r²SCAN run on La2O3 in C2/m, No. 12, Cl on the O site (12-fold site), -4.5% biaxial strain in the (11-20) plane, 1/15 doping finished: calculated widest gap near the Fermi level = 3.555 eV, calculated gap between filled and empty levels = 0.000 eV; vs experiment: undoped La2O3 (P-3m1): band gap = 5.4 eV
WC run on Hf6CN5 in C2/m, No. 12 (remark: doubtful: it includes the strain energy of another functional's geometry) finished: formation energy = -1.99 eV/atom
r2SCAN+D3(BJ) run on InSbSTe2 in R3m, P substituting for Te (next to 3 Sb), 1 in 14 finished: lattice constant a = 4.078 Å, lattice constant c = 29.54 Å, mean distance from the doped site to its 3 nearest neighbours = 2.594 Å, change in volume per atom = -1.724 %
LDA run on AlGa2Nb3N8 in Pm, No. 6 (remark: doubtful: it includes the strain energy of another functional's geometry) finished: energy of mixing from Ga3Nb3N8 and Al3Nb3N8 in the Pm structure = 0.172 meV/atom
PBE run on cubic perovskite CsCaF3 in Pm-3m finished: lattice constant a = 4.578 Å; vs experiment: a = 4.522 Å (perovskite, cubic or pseudocubic cell)
WC run on MoS2, sheet finished: electron affinity = 4.25 eV
r²SCAN run on 4H-Ag in P63/mmc finished: density of states within about 0.2 eV of the Fermi level = 0.267 states/eV per atom, mean Fermi velocity = 14.28 10⁵ m/s
vdW-DF2 run on delta-TiH2 in Fm-3m, F substituting for H, 1 in 16 finished: density of states within about 0.4 eV of the Fermi level = 0.585 states/eV per atom